HSE06 run on interstitial H in amorphous In-Al-Zn oxide (In:Al:Zn = 3:1:2), mean over 6 sites with 2 In around the site (remark: a learned potential made the glass; not checked against measurements; in r2SCAN it would probably ionise first at some sites) finished: min. hopping barrier (single hop), H moving among metals, charge state -1 = 0.80 eV
ωB97X-D3(BJ) run on product complex of the vapor-phase ligand redistribution PtF₆ + SiCl₄ → PtClF₅ + SiCl₃F, 2S+1 = 3 finished: separation of the silicon and fluorine atoms between which the reaction forms a bond = 1.57 angstrom, Mayer bond order (MBO) of the Si–F bond created during the reaction = 1.22
rev-vdW-DF2 run on adsorbed I atom on I-precovered Ir(111), precoverage 5.8 × 10¹⁴ cm⁻², periodic surface cell of 1.03 square nanometres (remark: this method missed its lab check on clean surfaces) finished: binding energy to the surface (negative if bound) = -2.38 eV, ΔΔE_ads vs. clean surface (positive = weaker binding) = 0.75 eV
HSE06//r2SCAN+rVV10 run on partially Br-exchanged AlN(101̄0) (6.5 OH per nm² replaced by Br), originally with one OH on each top Al and one H on each top N, reaction OH(surface) + HBr(g) → Br(surface) + H2O(g), in-plane supercell area: 0.93 nm2 (remark: not checked against measurements; the starting surface has a lower form) finished: average ΔE of reaction over the coverage range from zero to the present coverage = 0.18 eV, coverage-averaged reaction energy, 4.3 nm⁻² → this coverage = 0.49 eV
ωB97X-D3(BJ) run on gas-phase ligand-exchange reaction Al(C₂H₅)₃ + SiCl(CH₃)₃ → Al(C₂H₅)₂Cl + Si(CH₂CH₃)(CH₃)₃ finished: bond length r(Al–C) (reactant 1, reacting bond) = 1.96 angstrom, Mayer bond order of the first reactant's reacting aluminum–carbon bond = 1.03, Hirshfeld stockholder charge of the first reactant's aluminum atom = 0.57 e, length of the silicon–chlorine bond that reacts in the second reactant = 2.08 angstrom, MBO of the reacting Si–Cl bond in reactant 2 = 1.09, silicon partial charge in reactant 2 (Hirshfeld scheme) = 0.39 e
r2SCAN on HSE06 geometries run on C [Fd-3m], Li on C's site, charge 0, spin 3/2, about C3v symmetry, nucleus: C with 4 C at 1.49 to 1.55 Å, 4.16 Å from the atom with the most spin, mean of 3 alike finished: Voronoi atomic spin population ρ = 0.003 electrons
harmonic transition-state theory on rev-vdW-DF2 run on scission of surface-bound CH₃OH into surface-bound CH₃ and OH on Mo(321) predosed with Cl to 7.2 atoms/nm², periodic surface cell of 1.11 square nanometres (remark: this method missed its lab check on clean surfaces' barriers) finished: log10 of the forward rate constant in s⁻¹ at 200 °C = 4.4, log10 of the forward rate constant in s⁻¹ at 300 °C = 6.1, log10 of the forward rate constant in s⁻¹ at 400 °C = 7.3, log₁₀(k_−1/s⁻¹), reverse step, per site with θ = 1 for each reacting adsorbate, T = 300 °C = -7.5
r2SCAN run on amorphous oxide of Ga and Zn in the atomic ratio 2:1, O atom (bonded to 3 Ga; 2.82 Å from the defect) at an O vacancy holding one H (charge +1; as H on metal; the missing O was bonded to 2 Ga and 1 Zn; nearest metals Ga at 1.6 Å, Zn at 2.4 Å, Ga at 2.4 Å, Ga at 3.1 Å and Ga at 3.1 Å) (remark: such values missed their lab check; a learned potential made the glass) finished: C_Q(¹⁷O) = 5.71 MHz, quadrupolar asymmetry parameter η_Q = 0.03
HSE06 ΔSCF on r2SCAN+rVV10 geometries run on clean Ge(100)-p(2×2) with buckled dimers, In atom (in CH3In; bonded to C, and to 2 Ge of the surface) of the adsorbed product of the step InMe2* → InMe* + Me* (earlier: InMe3 dissociates at its bond to Me), θ = 0.78 nm⁻² (remark: its lab check passed, but had no case like this; its calibration, in a metal, may not carry over; the product may have lower forms) finished: E_B(In 3d5/2) (adsorbate-free surface E_vac = 0, calibrated to one experimental line) = 449.05 eV
r2SCAN-D4/SMD//B3LYP-D4 with no outer waters run on displacement of 2 H₂O from [In(C₅H₇O₂)(H₂O)₄]²⁺(aq) by C₅H₇O₂⁻(aq) to form [In(C₅H₇O₂)₂(H₂O)₂]⁺(aq), ligand, in any protonation state: acetylacetonate (remark: the same calculation in ωB97M-V/SMD missed its lab check; the method's mean absolute error on like measurements is 10.1 log units; a structure keeps a stray imaginary mode) finished: common logarithm of the equilibrium binding constant at 25 °C = 17.2
transition-state theory on RPBE//r2SCAN+rVV10 run on amorphous SiO₂ surface with 4.1 fluorine atoms per square nanometer, etch step (*O)3SiF + CF2(g) → (*O)2SiF-CF2-*O (CF2 inserting into the Si-O back bond), site Si initially bonded to F (1.56 Å), O (1.61 Å), O (1.62 Å) and O (1.64 Å), breaking the 1.62 Å bond, 1.45 nm² cell (remark: r2SCAN+rVV10 missed its lab check on barriers; one patch of a glass that a learned potential made; one site of one small amorphous model; the surface is metastable, as it has a lower form) finished: log base 10 of the number of barrier crossings per second per open site from the gas at 25 °C and 1 Torr = -12.7, log base 10 of the number of barrier crossings per second per open site from the gas at 250 °C and 1 Torr = -6.9, log base 10 of the number of barrier crossings per second per open site from the gas at 600 °C and 1 Torr = -3.6
DD-PBE0 on HSE06 geometries run on m-zirconia, rhodium dopant on a zirconium site, charge 0, spin 1/2, about C1 symmetry, nucleus: Zr with 7 O at 2.07 to 2.27 Å, 3.61 Å from the atom with the most spin (remark: not checked against measurements) finished: quadrupole interaction constant eQV_zz/h for zirconium-91 = -20.5 MHz